OH-terminated amorphous HfO2 (6.7 OH nm⁻²), reaction O-H* + HfCp2Cl2 → O-Hf(C5H5)Cl2* + CpH (HfCp2Cl2 = dichlorobis(cyclopentadienyl)hafnium), 1.19 nm² cell | r2SCAN+rVV10 (remark: one patch of a glass that a learned potential made) | length of the new Hf-O bond in the product: 1.88 Å
amorphous Ga-Zn mixed oxide with a molar Ga-to-Zn ratio of 5:1, O atom (neighbours Ga at 1.89 Å (which has 4 O), Ga at 1.89 Å (3 O), Ga at 1.90 Å (4 O); 3.35 Å from the defect) at an O vacancy holding one H (charge 0; as H on metal; the missing O was bonded to 3 Ga; nearest metals Ga at 1.7 Å, Ga at 1.9 Å, Ga at 2.1 Å, Ga at 3.4 Å and Ga at 3.5 Å) | HSE06 on r2SCAN geometries (remark: a learned potential made the glass; it may ionize in a larger cell; this form is never the stable one in HSE06) | net s spin on the atom (in its PAW sphere): 0.007 electrons | net p spin on the atom (in its PAW sphere): 0.024 electrons
isolated neutral Ne–P atom pair, lowest electronic state found, the interaction energy over the bare nuclei's repulsion | scalar-relativistic r2SCAN (remark: not checked against measurements) | screening function (0.8 Å apart): 0.0322 | screening function (0.9 Å apart): 0.0216 | screening function (1 Å apart): 0.0148 | screening function (1.1 Å apart): 0.0104 | screening function (1.2 Å apart): 0.00756 | screening function (1.3 Å apart): 0.00567
the reaction CH2CCC* → CH2C* + C2* on Ni/Si-terminated NiSi(111) precovered with 13.0 Si per nm², 1.16 nm² cell | RPBE//rev-vdW-DF2 (remark: not checked against measurements; the surface itself rearranges) | reaction energy (each species adsorbed separately): 0.32 eV
TiPt8 (#139), r2SCAN structure | HSE06 hybrid DFT | ballistic conductance per area (across the (001) plane): 0.997 ×10¹⁵ S/m² | ballistic conductance per area (across the (100) plane): 0.921 ×10¹⁵ S/m² | ballistic conductance per area (across the (110) plane): 0.910 ×10¹⁵ S/m² | ballistic conductance per area (across the (101) plane): 0.998 ×10¹⁵ S/m² | ballistic conductance per area (across the (111) plane): 0.994 ×10¹⁵ S/m²
bare (100) facet of NiO, reaction Ni* + BF3(g) → [1 B in Ni's place, with 1 F adsorbed]* + NiF2(g) at a top Ni atom (originally bonded to 5 O), 1.38 nm² cell | r2SCAN+rVV10 (remark: not checked against measurements) | reaction energy of the conversion: 3.15 eV
a-InGaZnO (In:Ga:Zn = 1:4:1), Zn atom (neighbours O at 1.91, 1.96 and 1.96 Å; nearest metal Ga at 2.61 Å; 4.74 Å from the defect) at an O vacancy holding one H (charge 0; as H on metal; the missing O was bonded to 1 In, 1 Ga and 2 Zn; nearest metals Zn at 1.7 Å, Zn at 1.9 Å, Ga at 2.2 Å, In at 2.4 Å and Ga at 3.5 Å) | r2SCAN meta-GGA (remark: a learned potential made the glass; this form is never the stable one in HSE06) | net s spin on the atom (in its PAW sphere): 0.040 electrons | net p spin on the atom (in its PAW sphere): 0.052 electrons | net d spin on the atom (in its PAW sphere): 0.020 electrons
sublimation of 1/2 Mn2(CO)10(s) to MnC5O5(g), molecular crystal, space group C2/c, 2 formula units per primitive cell | rev-vdW-DF2 (remark: this method missed its lab check on differences between like compounds) | change in zero-point energy on sublimation: -5.9 kJ/mol
lanthanum-doped wurtzite Al0.67Sc0.33N (16.7% of cation sites), (0001) film at +3% biaxial strain, one quasi-random Al24Sc16La8N48 cell | r2SCAN+rVV10 | effective coordination number of Al: 3.9 | mean bond length of Al: 1.939 Å | effective coordination number of Sc: 4.1 | mean bond length of Sc: 2.138 Å | effective coordination number of La: 4.3 | mean bond length of La: 2.402 Å
a-InGaZnO (In:Ga:Zn = 2:2:1), Ga atom (neighbours O at 1.79, 1.82, 1.83 and 1.92 Å; nearest metal Zn at 2.89 Å), defect-free, quenched sample 2 | LAK ΔSCF on r2SCAN geometries (remark: not checked against measurements; a learned potential made the glass) | core-level Ga 2p binding-energy shift (relative to its element's mean in the defect-free film): -0.14 eV
gas-phase reaction NbO(OtBu)3 → NbO(OH)(OtBu)2 + Me2C=CH2 | transition-state theory on ωB97M-V//PBE0-D3(BJ) (remark: not checked against measurements) | log10 of the high-pressure rate constant in s⁻¹ (200 °C): -9.8 | log10 of the high-pressure rate constant in s⁻¹ (300 °C): -5.5 | log10 of the high-pressure rate constant in s⁻¹ (400 °C): -2.4
tetragonal (P42/nmc) HfO2 with Y on 12.5% of the cation sites and compensating vacancies on 3.12% of the O sites, stress-free, one quasi-random Hf28Y4O62 cell | DFT-LDA (remark: the tetragonal cell is distorted, and is tetragonal only on average) | shortest edge of the pseudocubic cell: 5.053 Å | middle edge of the pseudocubic cell: 5.055 Å | longest edge of the pseudocubic cell: 5.070 Å